1. cubic CoSi(100) on top of tetragonal BaZrN2(001): r²SCAN+rVV10 (remark: this method failed a lab check: work of separation) work of separation 2.08 J/m²
2. trigonal MgBr2(0001) on top of tetragonal SnO2(110), coincidence cell 2: r²SCAN+rVV10 work of separation 0.266 J/m², shortest distance across 3.08 Å, interface dipole -0.179 eV
3. D03 Fe3Si(111) on top of orthorhombic Rb2Se3(110): r²SCAN+rVV10 (remark: this method failed a lab check: work of separation) work of separation 1.65 J/m²
4. cubic TaC(100) on top of rhombohedral HgIn(11-20): r²SCAN+rVV10 work of separation 1.16 J/m², shortest distance across 2.43 Å, contact potential -0.275 eV
5. orthorhombic Ca3GeO(110) on top of cubic Si(111), coincidence cell 3: r²SCAN+rVV10 work of separation 3.09 J/m², shortest distance across 1.68 Å, interface dipole -1.34 eV
6. 2L-V2Te3: r²SCAN+rVV10 (remark: this method failed a lab check: work of separation) work of separation 0.312 J/m²
7. bcc W(111) on top of trigonal Ti2O(0001): r²SCAN+rVV10 work of separation 4.99 J/m², shortest distance across 2.40 Å, contact potential -0.467 eV
8. fcc Cu(111) on top of fcc Ni(111): r²SCAN+rVV10 work of separation 4.25 J/m², shortest distance across 2.49 Å, contact potential 0.0822 eV